Computed values

* a-HfO₂ (6.7 OH nm⁻²) with adsorbed Mo(CO)₅ formed from Mo(CO)₆ by release of CO, reaction Mo(CO)5* + H2 → Mo(CO)4(H2)* + CO, 1.19 nm² supercell, gas pressure 10 Pa: transition-state theory on r²SCAN+rVV10 (remark: not checked against measurements; one patch of a glass that a learned potential made; the ligand could probably leave far faster unaided) Arrhenius activation energy at 250 °C, relative to the adsorbed state 1.20 eV, log10 A (s⁻¹), reaction from the adsorbed state, 250 °C 15.4, log10[k(250 °C)/s⁻¹] for the adsorbed precursor state reacting 3.9, log10 of the backward rate constant (s⁻¹) at 250 °C 11.3, log10 of the reactive sticking probability at 250 °C -9.5